| crystal | symmetry | system | functional | remark | result |
|---|---|---|---|---|---|
| Ti₂SiS₅ | C2/m | - | r2SCAN+rVV10 | the magnetic order is undecided | maximum on-site magnetic moment 0.28 μ_B; spontaneous magnetization 0.04 T; magnitude of the spin polarisation P at the Fermi energy 30 %; E(lowest non-FM order) − E(FM) -1 meV per magnetic atom |
| Ruddlesden-Popper Sr₃Mo₂O₇ | I4/mmm | (101)-oriented surface | DFT (r2SCAN) | - | E_surf 1.2 J/m^2 |
| MgAlSb | P3m1 | - | r2SCAN+rVV10 | - | mean atomic volume 25 Å³ per atom |
| MnSc₂HfSe₆ | P-1 | - | r2SCAN+rVV10 | - | ρ_calc 5.63 g cm⁻³; energy relative to competing phases 17 meV/atom; energy of cohesion 5.10 eV/atom |
| Ba₃FeTiN₄ | C2/c | compare: mixture | PBEsol against the same mixture relaxed again | - | E(compound) − E(competing-phase mixture) in PBEsol 3 meV/atom |
| YCu3AlTc3O12 | R-3 | - | r2SCAN+U | - | maximum on-site magnetic moment 1.62 μ_B; spontaneous magnetization 0.34 T |
| silver difluoride | Pna2₁ | - | DFT (r2SCAN) | - | maximum altermagnetic splitting ΔE_max 0.17 eV; average altermagnetic spin splitting 0.017 eV; energy gain of the most stable altermagnetic configuration over the lowest non-altermagnetic one 8.6 meV per magnetic atom |
| BaNi₂Fe₂N₄ | P2₁/m | - | DFT (r2SCAN) | - | net spin moment 0.0 μB/atom |